NbYN₂ (Pnma, no. 62), (1 0 0)-oriented surface, film thickness 14.0 Å | SevenNet-0 (machine-learned potential) | surface energy per unit area: 1.9 J/m^2
Ag2Cu5 (R-3m), (11-20) surface, 4.0 Å film | HSE06 (remark: doubtful: it includes the strain energy of another functional's geometry) | surface energy per unit area: 1.2 J/m^2